## lithium-doped CuI with a dopant concentration of 10^15.5 cm⁻³, grown at 210 °C with anion share 0.8 and a hydrogen partial pressure of 10^0 bar
HSE (33% exact exchange) defect energies with mass action results
remark: hydrogen from H2 or its compound with the anion, whichever gives it the lower chemical potential
log10 of the holes per cm³: 20.08
log10 of the solubility per cm³: 20.28
supersaturation: -0.458 eV

## ZnNi4Sb2 (R3m), (11-20) slab
learned potential, on a structure that it relaxed and DFT didn't results
adsorption energy of H by a learned potential, on a structure that it relaxed and DFT didn't: -0.55 eV

## vacancy-ordered double perovskite SnCs2Br6
r2SCAN, averaged at 300 K results
mean hole mass: 1.73 mₑ

## TlBiO2 (C2/c)
r2SCAN+rVV10 results
energy above competing phases: 31 meV/atom